| formula | space group | system | functional | D(E) averaged from about 0.2 eV below to about 0.2 eV above E_F [states/eV per atom] | mean magnitude of the group velocity on the Fermi surface [10⁵ m/s] |
|---|---|---|---|---|---|
| TaCu3 | Pm-3m | on the lattice of TaCo3 | DFT (PBEsol) | 1.359 | 2.534 |